At the PBEsol ΔSCF on r2SCAN+rVV10 geometries level, a Si atom (in SiH3; bonded to 3 H, and to O of the surface; one of 2 alike) of reacted Si2H6 (split into H3OSi (with O from the slab, with no bond to the surface) and SiH3 (on O)) on clean surface of InGaZnO4 in the amorphous phase (coverage 0.86 per nm²) (remark: its lab check passed, but had no case like this; one small patch, and a learned potential made the glass; other products may be lower) shows a Si 2p3/2 binding energy (referenced to the vacuum level of the adsorbate-free surface, calibrated to one measured line) of 106.88 eV.